DFT results

cubic Rb3U4O12 [Im-3m] by r²SCAN → density 7.38 g/cm³, energy above competing phases 30 meV/atom, cohesive energy 6.24 eV/atom, states at Fermi level 0.94 per eV per atom
Y3BiO7 [Cmcm] by r²SCANh → calculated least direct gap 3.09 eV, calculated band gap with spin-orbit coupling 2.89 eV, density 6.47 g/cm³, energy above competing phases 10 meV/atom
rhombohedral CdAlSbS [R3m] by G₀W₀@r²SCAN (with r²SCAN's spin-orbit coupling added) → calculated least direct gap by G0W0 with spin-orbit coupling 1.12 eV, calculated excess of the least direct gap over the band gap by G0W0 with spin-orbit coupling 0.00 eV
tetragonal Pd5InAs (100) [P4/mmm] by r²SCAN → surface energy 1.38 J/m2